tetragonal PdNa₂Cl₄ in P4/ncc, no. 130
functional: DFT-r2SCAN
remark: without LO-TO splitting
highest Γ-point phonon frequency: 322 1/cm

tetragonal Dy₂Ba₃O₅Cl₂ in I4/mmm, no. 139
functional: DFT-r2SCAN
remark: has imaginary modes; without LO-TO splitting
highest Γ-point phonon frequency: 691 1/cm